First-principles data

Q: What does PBEsol give for Cr1 F6 Rb1 Zn1 [P312, No. 149] (remark: doubtful)?
A: The average electron effective mass is 8.26 m_0.